DFT results

Task: estimate the r²SCAN+rVV10 result for a shorted capacitor of wurtzite Al0.67Sc0.33N (0001) between Al(111) electrodes (8 cation planes thick, ordered alloy with zigzag chains of the rarer cation, fcc Al strained to fit the film, abrupt single-domain model, with 1/3 F added for each outermost cation at its top interface, polarized away from the top interface, at the interface that the polarization points away from) (remark: not checked against measurements; an electrode reconstructed).
Answer: areal density of contacts from the film's Sc to the electrode's Al 7.2 per nm², shortest length of contacts from the film's Sc to the electrode's Al 3.21 Å and mean length of contacts from the film's Sc to the electrode's Al 3.24 Å